Simulation summary

ωB97M-V//r²SCAN+rVV10 gives the reaction C4H12NSi* + H2O → C4H13NOSi + H* at a full inhibitor layer of bis(dimethylamino)dimethylsilane (bound by SiMe2(NMe2)2 + H* → SiC4H12N* + C2H7N; 0.7 per nm²) on SiOCH model surface of methylated a-SiO$_2$ (2.8 Si-CH$_3$/nm², 1.4 OH/nm²) (surface cell area 1.45 nm²) (remark: r2SCAN+rVV10 missed its lab check on layers' densities and losses; one patch of a glass that a learned potential made; the slab may have a lower form) a transition-state energy relative to the adsorbed state of 1.63 eV, an apparent activation energy relative to the separated reactants of 1.32 eV, an E(adsorbed products) − E(separated reactants) of -0.17 eV, a reaction energy including product desorption, relative to the separated reactants of 0.69 eV and a product desorption energy of 0.85 eV. r2SCAN predicts that Cl-for-O substitution in the Ti$_3$AlC(001)/a-HfO$_2$/Ti$_3$AlC(001) stack (mixed Al/Hf site (1 Al, 2 Hf), 1.9 Å from the electrode's outermost plane at interface 1, 7.2×10¹³ cm⁻²) (remark: one site in one model) has a change in the electrode's Bader electron count caused by the defect of 0.20, a nearest-neighbor distance of the Cl atom, to Al of 2.24 Å and a net Bader charge of the Cl atom of -0.90 e. r²SCAN ΔSCF gives a Ta atom (bonded to 6 N at 2.12 to 2.41 Å; 2.0 Å into the electrode from the electrode's outer plane) in a stack of non-crystalline HfO$_2$ confined between the (001) faces of two TaN electrodes (remark: atoms' shifts narrowly missed their lab check; one small model of the interface) a ΔE$_B$(Ta 4f) relative to TaF$_5$ vapor (solid referred to the Fermi level, vapor to the vacuum level) of -12.08 eV and a shift in Ta 4f binding energy from its average over the electrode's interior tantalum atoms of -0.32 eV. RPBE//rev-vdW-DF2 predicts that the formation of cyclo[CCHCHCHCHCH]* and OH* from C$_6$H$_6$* and O* on the (111) surface of molybdenum has an energy barrier measured from the isolated adsorbed reactants of 1.18 eV. r²SCAN ΔSCF on r²SCAN+rVV10 geometries gives a C atom (in C14H17Ru; bonded to 2 H and 2 C; one of 2 alike) of the adsorbed product of the step Ru(EtCp)2 → C14H17Ru* + H* (Ru(EtCp)2 dissociates at a C-H bond of an ethyl's CH3) on Ir(111) with a quarter monolayer of O adsorbed at fcc hollows in a (2×2) pattern (at a coverage of 0.98/nm²) (remark: its lab check passed, but had no case like this; the product may have lower forms) a BE(C 1s) relative to the Fermi edge with single-line experimental calibration of 283.59 eV. r²SCAN+rVV10 gives the reaction [C4H4N]* + Ru(EtCp)2 → EtCp* + [C4H4N]Ru(EtCp)* (Ru(EtCp)2 = bis(ethylcyclopentadienyl)ruthenium) at a full inhibitor layer of pyrrole (bound by pyrrole → C4H4N* + ½ H2; 3.9 per nm²) on clean (100) surface of TiN (surface cell area 1.78 nm²) (remark: not checked against measurements) an E(adsorbed products) − E(separated reactants) of 1.60 eV. scalar-relativistic r²SCAN gives a pair of neutral Ne and Cs atoms in vacuum (lowest electronic state identified) a relative energy E$_{rel}$ of the second-lowest vs. the lowest electronic configuration found at 0.9 Å of 0.75 eV, a relative energy E$_{rel}$ of the second-lowest vs. the lowest electronic configuration found at 1 Å of 0.78 eV, a relative energy E$_{rel}$ of the second-lowest vs. the lowest electronic configuration found at 1.1 Å of 0.81 eV, a relative energy E$_{rel}$ of the second-lowest vs. the lowest electronic configuration found at 1.2 Å of 0.87 eV, a relative energy E$_{rel}$ of the second-lowest vs. the lowest electronic configuration found at 1.3 Å of 0.93 eV and a relative energy E$_{rel}$ of the second-lowest vs. the lowest electronic configuration found at 1.4 Å of 0.98 eV. ωB97M-V//ωB97X-D3(BJ) (ωB97X-V for some structures) gives the gas-phase reaction Ru(C2H5)Cp(CO)2 + Si(NH2)4 → Ru(NHSi(NH2)3)(C2H5)(CO)2 + CpH (second reactant: a molecular model of an amino group; surface modeled: silicon nitride) (remark: not checked against measurements; the new group bends back onto the metal, which a surface may not allow) an enthalpy of reaction at 298 K of 116.5 kJ mol⁻¹, a reaction Gibbs energy Δ$_r$G at 100 °C and 1 bar of 113.4 kJ mol⁻¹, a reaction Gibbs energy Δ$_r$G at 200 °C and 1 bar of 113.5 kJ mol⁻¹, a reaction Gibbs energy Δ$_r$G at 300 °C and 1 bar of 113.8 kJ mol⁻¹ and a reaction Gibbs energy Δ$_r$G at 400 °C and 1 bar of 114.3 kJ mol⁻¹.